Simulation summary

Calculations on Sn2Ge3C (P3m1) (under biaxial strain of +2.4% in the (10-10) plane, other dimensions fixed) with LAK yield a near-Fermi-level density of states (DOS, window half-width ≈ 0.2 eV) of 0.095 states/eV per atom. With HSE, we obtain for TiMoGe2Si2 (Amm2) (+1% [001] uniaxial strain) a near-Fermi-level density of states (DOS, window half-width ≈ 0.2 eV) of 0.330 states/eV per atom, a strain energy of 1.387 meV atom⁻¹ and a uniaxial stress σ (positive in tension) of 3.137 GPa. Calculations on TiIn6 (Fm-3m) with rMS-RPBEl yield a near-Fermi-level density of states (DOS, window half-width ≈ 0.2 eV) of 0.624 states/eV per atom. With GGA-PBEsol, we obtain for CrCu2Pd (P4/mmm) (on the lattice of CrPt2Pd) a near-Fermi-level density of states (DOS, window half-width ≈ 0.2 eV) of 0.671 states/eV per atom, a Fermi velocity averaged over the Fermi surface of 3.175 10⁵ m/s, a spin polarization near the Fermi level of 70.99 % and a largest on-site spin moment of 3.503 μ_B.